Computed values

Calculations on an isolated sheet of BiNbC2 [R3m] (1 monolayer) with vdW-DF (remark: doubtful) yield an electron affinity χ of 4.87 eV.
With GGA-PBE, we obtain for the (11-20) face of ScGaN2 [P3m1] (film thickness 5.1 Å) an electron affinity χ of 2.92 eV.
Calculations on the (11-20) face of Mg3ZnO4 [R-3m] (film thickness 4.5 Å) with r²SCAN yield an electron affinity χ of 3.26 eV.
With r²SCAN, we obtain for the (001) surface of Li2TiF6 [P42/mnm] (4.5 Å film) an electron affinity χ of 3.64 eV.